When a Sb_Ta center in a sheet of Se2 Ta1 (14.3% Sb) is calculated with DFT-PBE, the DOS within ~0.4 eV of EF is 0.448 states/eV per atom. We ran DFT-PBEsol on a N_C center (next to 6 Ta) in C5 Hf1 Ta4 (No. 12) (1 in 15) and found that its DOS within ~0.4 eV of EF is 0.287 states/eV per atom. We ran DFT-PBE on monoclinic BaBiO3 (C2/m) and found that its DOS within ~0.4 eV of EF is 0.078 states/eV per atom. When an As_Se center in 1T-PtSe2 (under +1.6% of biaxial strain in the (0001) plane, 1 in 18) is calculated with PBE+D3(BJ), the DOS within ~0.4 eV of EF is 0.244 states/eV per atom. We ran DFT (r2SCAN) on a neutral Li vacancy in Li2Y (Fd-3m) (24-atom cell) (remark: doubtful: the average over energy may be far from the value at the Fermi level itself, and can even change the other way) and found that its DOS within ~0.4 eV of EF is 0.854 states/eV per atom. We ran DFT-PBE on a neutral Va_Pd center in Au1 Pd1 (No. 166) (32-atom cell) (remark: doubtful) and found that its DOS within ~0.4 eV of EF is 0.625 states/eV per atom. We ran DFT (LDA) on a neutral O interstitial in TaMoSe4 (P-6m2) (24-atom cell) and found that its DOS within ~0.4 eV of EF is 0.222 states/eV per atom. When a neutral Va_Y center in a sheet of C1 I1 Y1 (24-atom cell) is calculated with DFT (r2SCAN), the DOS within ~0.4 eV of EF is 0.204 states/eV per atom. We ran WC on C15 YIr2 (Fd-3m) and found that its DOS within ~0.4 eV of EF is 0.774 states/eV per atom. We ran DFT (r2SCAN) on Ni3IrGe2Si2 (I4mm) and found that its DOS within ~0.4 eV of EF is 0.224 states/eV per atom. When a Ga_Ge center (site 2 of 2) in Ge1 Pd1 Pt1 Si1 (No. 6) (25% Ga) is calculated with DFT (r2SCAN), the DOS within ~0.4 eV of EF is 0.241 states/eV per atom. When As2 Ga1 In3 N2 (No. 6) is calculated with DFT-PBEsol, the DOS within ~0.4 eV of EF is 0.092 states/eV per atom and the mixing enthalpy with respect to Pm In3GaN4 and Pm In3GaAs4 is 135.4 meV/atom. When a Cl_C center in C2 Ta1 Ti1 (No. 166) (1 in 14) is calculated with DFT-PBE, the DOS within ~0.4 eV of EF is 0.301 states/eV per atom. We ran MS2 on Al substituting for Ga in LaPt3Ga2 (P6/mmm) (25% Al) (remark: doubtful) and found that its DOS within ~0.4 eV of EF is 0.455 states/eV per atom. We ran DFT (r2SCAN) on B2 NiAl (Pm-3m) and found that its DOS within ~0.4 eV of EF is 0.429 states/eV per atom. When an Ag_Rh center in Rh1 Ru5 (No. 25) (12.5% Ag) is calculated with optB88-vdW, the DOS within ~0.4 eV of EF is 0.953 states/eV per atom. When a N_C center (site 2 of 4) in Al2 C4 Nb3 Ti3 (No. 156) (25% N) is calculated with TPSS, the DOS within ~0.4 eV of EF is 0.291 states/eV per atom. When L10 MnGa (No. 123) (under +1.5% of biaxial strain in the (001) plane) is calculated with DFT-PBE, the DOS within ~0.4 eV of EF is 0.519 states/eV per atom, the spin polarization near the Fermi level is -33.97 % and the highest spin moment of any atom is 2.460 Bohr magnetons. When a neutral Ti-on-Zr antisite in ZrTi2H3 (Ama2) (24-atom cell) is calculated with rSCAN, the DOS within ~0.4 eV of EF is 0.586 states/eV per atom. We ran rVV10 on a neutral S vacancy (next to 3 Cr) in CrNbS4 (P-6m2) (24-atom cell) and found that its DOS within ~0.4 eV of EF is 0.631 states/eV per atom, its spin polarization near the Fermi level is 26.74 %, its net magnetic moment of the simulation cell (spin only) is 7.696 Bohr magnetons and its highest spin moment of any atom is 1.791 Bohr magnetons. When an In_Al center in Al12 W1 (No. 204) (1 in 24) is calculated with rSCAN, the DOS within ~0.4 eV of EF is 0.309 states/eV per atom. We ran WC on Hf1 N3 Nb1 Ti1 (No. 107) and found that its DOS within ~0.4 eV of EF is 0.349 states/eV per atom. When vanadium replacing Ta in Ag1 Co2 Ta1 (No. 123) (25% V) is calculated with DFT-PBEsol, the DOS within ~0.4 eV of EF is 0.648 states/eV per atom. When NbSiC2 (P63mc) is calculated with DFT (LDA), the DOS within ~0.4 eV of EF is 0.388 states/eV per atom. We ran DFT (r2SCAN) on Fe (No. 225) (remark: doubtful) and found that its DOS within ~0.4 eV of EF is 1.562 states/eV per atom. When As1 Au4 P2 Pb2 Sb1 (No. 8) is calculated with DFT-PBE, the DOS within ~0.4 eV of EF is 0.382 states/eV per atom. When a Br_Se center (next to 3 Ti) in Se4 Sn1 Ti1 (No. 164) (1 in 16) is calculated with PBE+D3(BJ), the DOS within ~0.4 eV of EF is 0.307 states/eV per atom. We ran DFT-PBE on a Hf_Ta center in N5 Nb3 Ta2 (No. 187) (1 in 8) (remark: doubtful) and found that its DOS within ~0.4 eV of EF is 0.158 states/eV per atom. We ran DFT-PBEsol on Ge2 Si1 Sn1 (No. 160) and found that its DOS within ~0.4 eV of EF is 0.071 states/eV per atom. When a Hf_Nb center in C2 Nb1 Ta1 (No. 123) (1 in 8) is calculated with rev-vdW-DF2, the DOS within ~0.4 eV of EF is 0.340 states/eV per atom. We ran rev-vdW-DF2 on a Bi_Mo center in Mo1 S2 Te2 Ti1 (No. 187) (25% Bi) and found that its DOS within ~0.4 eV of EF is 0.621 states/eV per atom. We ran DFT (r2SCAN) on Te substituting for P (9-fold site) in LiCo6P4 (P-6m2) (25% Te) and found that its DOS within ~0.4 eV of EF is 0.616 states/eV per atom.